Calculated properties

When Be1 Cd3 S2 Te2 (space group Cm) is calculated with DFT (r2SCAN), the atomic volume is 26.5 A^3/atom.
When La1 Pt1 Si1 (space group I4₁md) (-1.5% biaxial strain in the (001) plane, other dimensions held) is calculated with PET-OMat-S (machine-learned potential) (remark: without LO-TO splitting), the highest phonon wavenumber at q = 0 (without LO–TO splitting) is 334 cm-1.
We ran DFT (PBEsol) on TiCoGe (space group P-62m) (+3.6% biaxial strain in the (0001) plane) and found that its lattice constant a is 6.305 Å, its unit-cell parameter c is 3.555 Å, its mass per unit volume is 7.302 g/cm³, its ⟨d_NN⟩ is 2.453 Å, its minimum first-shell distance around Ti is 2.595 Å and its maximum distance from Ti to its first-shell neighbors is 3.275 Å. Measurements on unstrained TiCoGe (Fe2P type, hexagonal, P-62m) find a = 6.222, c = 3.727 Å (X-ray diffraction).
We ran rSCAN on Ba3 Ga2 O6 (space group I4/mmm) and found that its harmonic average of the effective mass of holes over crystal directions is 1.203 m0.
We ran hybrid DFT (HSE06) on O1 Ti1 Y3 (space group Pm-3m) and found that its magnetization M is 0.63 Bohr magnetons per atom.
We ran rev-vdW-DF2 on Al1 Pt1 Ti1 (space group P6₃/mmc) (+1.2% uniaxial strain along [11-20]) and found that its density of states N(E) averaged over approximately E_F ± 0.2 eV is 0.695 states/eV per atom.
We ran MACE-MPA-0 (machine-learned potential) on Al3 Ge2 Pd1 Y3 (space group P-62m) and found that its polycrystalline shear modulus in the Voigt-Reuss-Hill approximation is 45.01 GPa, its aggregate Young's modulus Y (VRH) is 114.0 GPa, its stiffness matrix element C11 is 115.4 GPa, its stiffness matrix element C12 is 54.91 GPa, its stiffness matrix element C13 is 57.78 GPa and its stiffness matrix element C33 is 170.9 GPa.
We ran PET-OMat-S (machine-learned potential) on Cu1 Rh5 (space group P4/mmm) (at 4 GPa) and found that its lowest optical-branch frequency at the BZ center (negative for an imaginary mode) is 91.78 cm-1.
We ran DFT (r2SCAN) on Ga2SbBi (space group I-42d) and found that its ΔE_f is -0.13 eV/atom.
When Al2 N4 Sc1 Y1 (space group R3m) is calculated with hybrid DFT (HSE06), the calculated energy band gap is 1.29 eV.
When SnPtS2TeSe (space group C2/m) (+2.4% uniaxial strain along [010], other dimensions held) is calculated with rVV10, the strain energy is 4.949 meV per atom and the axial stress under uniaxial loading (tensile positive) is 2.627 GPa.
When Be1 Se2 Te2 Zn3 (space group Pmm2) (at 4.5 GPa) is calculated with DFT (PBEsol), the atomic volume is 22.1 A^3/atom.
When Au1 Pd1 Ti2 (space group Fm-3m) is calculated with PET-OMat-S (machine-learned potential) (remark: doubtful: the cell is unstable against strain in DFT), the stiffness matrix element C11 is 123.9 GPa, the stiffness matrix element C12 is 144.9 GPa and the stiffness matrix element C44 is 44.71 GPa.
When Ta5 W1 (space group Cmmm) is calculated with r²SCAN+SOC, the density of states N(E) averaged over approximately E_F ± 0.2 eV is 1.088 states/eV per atom.
We ran DFT (r2SCAN) on LuZn3InO6 (space group R3m) and found that its lowest optical-branch frequency at the BZ center (negative for an imaginary mode) is 47.58 cm-1, its mean electronic dielectric constant ε_∞ is 4.272 and its directionally averaged long-wavelength refractive index is 2.067.
When MgSiO3 (space group C2/m) is calculated with PET-OMAD-S+D3(BJ) (machine-learned potential), the lowest optical-branch frequency at the BZ center (negative for an imaginary mode) is 160.6 cm-1, the isotropic average of the lattice thermal conductivity tensor at 300 K is 30.10 W/(m K) and the Tr(κ_L)/3 at 300 K with zero isotopic mass variance is 30.83 W/(m K). Experimentally, MgSiO3 (enstatite, Pbca) has a thermal conductivity of 4.47 W/(m K) (293 K).